- monoclinic In5GaNAs5 (space group Cm): MACE-MPA-0 (machine-learned potential) formation energy from the elements -0.14 eV per atom
- orthorhombic PbPd3S4 (space group Pmmm): MACE-MPA-0 (machine-learned potential) formation energy from the elements -0.28 eV per atom
- orthorhombic lead hafnate (PbHfO3) (space group Amm2): r²SCAN (remark: doubtful: it includes the strain energy of another functional's geometry) formation energy from the elements -2.88 eV per atom
- rhombohedral Co4AlGe3 (space group R3): MACE-MPA-0 (machine-learned potential) formation energy from the elements -0.31 eV per atom
- orthorhombic ordered Ca0.5Sr0.5HfO3 (space group Amm2): SevenNet-l3i5 (machine-learned potential) formation energy from the elements -3.36 eV per atom
- hexagonal ordered Cd0.75Zn0.25O (space group P-6m2): r²SCAN formation energy from the elements -1.24 eV per atom
- Mg2SnSe6Te, freestanding sheet: r²SCAN+D3(BJ) (remark: doubtful: it includes the strain energy of another functional's geometry) formation energy from the elements -0.47 eV per atom
- rhombohedral Y2ScBiO6 (space group R3): SevenNet-0 (machine-learned potential) formation energy from the elements -2.96 eV per atom
- orthorhombic Gd2FeC4 (space group Ibam): PBE+U formation energy from the elements -0.23 eV per atom
- tetragonal FeCoPt2 (space group P4/mmm): optB88-vdW (remark: doubtful: it includes the strain energy of another functional's geometry) formation energy from the elements -0.12 eV per atom
- rhombohedral LaYAl2O6 (space group R32): MACE-MPA-0 (machine-learned potential) formation energy from the elements -3.44 eV per atom
- monoclinic ordered Ta0.6Nb0.4C (space group C2/m): GGA-PBE formation energy from the elements -0.64 eV per atom
- cubic CoNi2Si (space group Fm-3m): AM05 (remark: doubtful: it includes the strain energy of another functional's geometry) formation energy from the elements -0.34 eV per atom
- cubic HfMo (space group Pm-3m): PET-OMat-S (machine-learned potential) formation energy from the elements 0.02 eV per atom
- orthorhombic niobia (Nb2O5) (space group Pbam): LDA (remark: doubtful: it includes the strain energy of another functional's geometry) formation energy from the elements -2.92 eV per atom; vs experiment: Nb2O5 (α, P2/m): formation enthalpy = -1899.5 kJ/mol, or -2.8125 eV/atom (298 K)
- orthorhombic ordered AuGaSe1.5Te0.25S0.25 (space group Amm2): PET-MAD-S 1.6 (machine-learned potential) formation energy from the elements -0.21 eV per atom
- TaZrC (space group P3m1): GGA-PBEsol formation energy from the elements -0.59 eV per atom
- rock-salt gallium(III) phosphide: PET-MAD-S 1.6 (machine-learned potential) formation energy from the elements -0.03 eV per atom; vs experiment: GaP (cubic, F-43m): formation enthalpy = -102 kJ/mol
- AlVC2 (space group P3m1): SCAN (remark: doubtful: it includes the strain energy of another functional's geometry) formation energy from the elements 0.06 eV per atom
- orthorhombic ordered Zr0.75Ti0.25O2 (space group Amm2): GGA-PBEsol formation energy from the elements -3.39 eV per atom
- tetragonal CsBa2Br5 (space group I4/mcm): r²SCAN (remark: doubtful: it includes the strain energy of another functional's geometry) formation energy from the elements -2.50 eV per atom
- IrPtCu6 (space group P-6m2): GGA-PBEsol formation energy from the elements 0.03 eV per atom
- orthorhombic copper peroxide (CuO2) (space group Cmcm): r²SCAN+rVV10 formation energy from the elements -0.16 eV per atom
- orthorhombic Sr4NiMoO8 (space group Cmmm): PBE+U formation energy from the elements -2.67 eV per atom
- 14H-silicon carbide (space group P3m1): LDA (remark: doubtful: it includes the strain energy of another functional's geometry) formation energy from the elements -0.24 eV per atom; vs experiment: SiC (phase not stated): formation enthalpy = -15 kcal/mol (298 K)
- rutile germanium oxide: GGA-PBEsol (remark: doubtful) formation energy from the elements -1.79 eV per atom; vs experiment: formation enthalpy = -580.2 kJ/mol (crII, 298.15 K)
- trigonal ordered Hf0.25Zr0.5Ti0.25S2 (space group P3m1): rev-vdW-DF2 formation energy from the elements -1.64 eV per atom
- ScLuTa2O8 (space group Imm2): LDA (remark: doubtful: it includes the strain energy of another functional's geometry) formation energy from the elements -3.50 eV per atom
- trigonal ordered ReSSe0.5Te0.5 (space group P3m1): rVV10 formation energy from the elements -0.09 eV per atom
- trigonal Ge2Al2Te5 (space group P-3m1): rev-vdW-DF2 formation energy from the elements -0.25 eV per atom
- monoclinic ordered LuTa0.5Nb0.5O4 (space group C2): GGA-PBE formation energy from the elements -3.26 eV per atom
- trigonal ordered Na1.5Li1.5Bi (space group P3m1): RPBE formation energy from the elements -0.41 eV per atom